DFT results

K4CuO2Br2 in Ibam, #72 by r2SCAN → enthalpy of formation -1.48 eV atom⁻¹
Hf3Ir2 in P4/mbm by PBE → enthalpy of formation -0.69 eV atom⁻¹